DFT results

Pd2Au3Sn2 [C2/m], (100) surface, 9.2 Å film by GGA-PBEsol -> work function 4.68 eV
NaCdAs (001) surface [Pnma], 12.0 Å film by DFT-LDA -> work function 3.25 eV
Ta4NbW [P4/mmm], (110) surface, 9.2 Å film by r2SCAN+SOC -> work function 4.80 eV
WRhPt [Imm2], (110) surface, 8.9 Å film by r2SCAN+SOC -> work function 5.16 eV